Calculations on KLiFe2Si4O12 (C2/m) with r²SCAN+U yield a volume of 11.7 Å³ per atom.
Calculations on AgPd$_{7}$O$_{12}$ (P2/m, monoclinic) with DFT-r2SCAN yield a largest atomic moment of 0.37 μB, a magnetisation of 0.01 T and a size of the spin polarisation at Fermi level of 40 %.